- InGaZnO4 in R3m, no. 160, substitutional Li impurity at the Ga site, 1 of 7 replaced: DFT (r2SCAN) M_tot per cell 2 μB, maximum spin magnetic moment on a single atom 0.244 μB